{"compound": "AlZn7", "space_group": "Fm-3m", "method": "PET-MAD-S 1.6 (machine-learned potential)", "lowest optical phonon frequency at Γ (imaginary shown as negative) [cm-1]": 82.63}
{"compound": "Ru2Ti", "space_group": "Fd-3m", "method": "r2SCAN", "lowest optical phonon frequency at Γ (imaginary shown as negative) [cm-1]": -68.76}